DFT results

Compound	Space group	Case	Theory	Electron affinity [eV]
CdHgZn2Te4	Cm	(010) surface, 4.4 Å film	r2SCAN meta-GGA	3.2
Ca2CdBi2	Cmc21	(100) face, 9.5 Å slab	HISS	3.5